Calculated properties

ZnAs2 (P21/c), Ni substituting for Zn (site 1 of 2), 1 in 8 | TASK (remark: doubtful: the moment doesn't fit the electron count, so bands are partly filled on this k-mesh) | net magnetic moment of the simulation cell (spin only) 1.175 μB | maximum local spin moment 0.683 μB
ordered Zr3Se0.5S1.5 (Amm2, #38) | HSE06 | cell volume per atom 20.0 Å3/atom
Ba3ZrRu2O9 (P63/mmc, #194), Cr-on-Ru substitution, substitution level 1/4 | r²SCAN+rVV10 | electronic density of states near the Fermi level (within about 0.4 eV) 0.232 states/eV per atom | spin polarization P close to the Fermi level -9.74 % | net magnetic moment of the simulation cell (spin only) 2.048 μB | maximum local spin moment 2.217 μB
PdAg (P-6m2), (11-20) surface, 4.2 Å film | PBEsol | electronic density of states near the Fermi level (within about 0.2 eV) 0.859 states/eV per atom
AgPd2AuO4 (P2/m, #10), neutral O vacancy (4-fold site), supercell size: 24 atoms | r²SCAN | mean outward NN displacement Δr around the defect -0.196 Å | maximum host-atom displacement Δr_max 0.447 Å
AuSnSb (Pbca, #61), (001) surface plane, film 13.1 angstroms in thickness | PBEsol | E_vac − EF 4.55 eV
RuPdGa2, slab cut parallel to the (110) plane, about 9 Å thick, with indium in place of the outermost gallium | PBEsol | calculated band gap 0.00 eV
MnRhAs (P63mc, #186), neutral Rh on the Mn site, supercell size: 36 atoms | r²SCAN | electronic density of states near the Fermi level (within about 0.4 eV) 0.402 states/eV per atom | spin polarization P close to the Fermi level 10.62 % | net magnetic moment of the simulation cell (spin only) 40.87 μB | maximum local spin moment 4.011 μB
MgScNi (P-62m), (10-10) surface, 18.2 Å film | HSE06 (remark: doubtful: it includes the strain energy of another functional's geometry) | γ_surf 1.18 J/m2
Hf3O (P6322, #182), (11-20) surface plane, film 5.5 angstroms in thickness | r²SCAN | average nearest-neighbor distance ⟨dNN⟩ 2.238 Å | film thickness (nucleus to nucleus) 4.313 Å | minimum interatomic distance 2.068 Å
MgCu2O4 (Imma, #74), neutral O vacancy (next to 3 Cu and 1 Mg), 28-atom supercell, referenced to the pure elements | SevenNet-l3i5 (machine-learned potential) | ΔEf 0.02 eV
MgIn5Se8 (I-4m2, #119), neutral In vacancy (4-fold site), 28-atom supercell, referenced to the pure elements | r²SCAN+SOC (remark: doubtful: it includes the strain energy of another functional's geometry) | ΔEf 1.07 eV